First-principles data

| Compound | Space group | System | Functional | D(E) averaged from about 0.4 eV below to about 0.4 eV above E<sub>F</sub> [states/eV per atom] |
|---|---|---|---|---|
| TiWAlC | P63mc | - | RPBE | 0.418 |
| SnPbSi4Ge6 | Pmm2 | 1 + 1 superlattice | optB86b-vdW | 0.068 |
| HfNTi | Pmn2<sub>1</sub> | - | r2SCAN | 0.451 |
| Al<sub>2</sub>In<sub>2</sub>NPSb<sub>2</sub> | P3m1 | 1/1 SL | LDA | 0.166 |
| LiCdB2 | P-6m2 | 3 + 3 superlattice | PBE | 0.176 |
| hcp palladium | - | - | PBE | 1.792 |
| Ti2TaNbCu2Ru2 | Pmmm | 1 + 1 superlattice | LDA | 0.777 |
| Mg2AuAgCd2 | P-6m2 | - | PBEsol | 0.277 |
| NbSi<sub>8</sub>Ta<sub>2</sub>Ti | C222 | 1/1 SL | revPBE | 0.323 |
| AgTa | P4/nmm | - | PBEsol | 0.797 |
| CFLaY | P3m1 | 3/3 SL | PBEsol | 0.348 |
| As<sub>2</sub>Mo<sub>2</sub>P<sub>2</sub>TaW | Pmm2 | 2/2 SL | r2SCAN | 0.433 |